Simulation summary

Within r2SCAN+D3(BJ), La6LuScO2 (Fm-3m) (-0.5% biaxial strain in the (001) plane) is found to have a volume of 26.6 A^3/atom.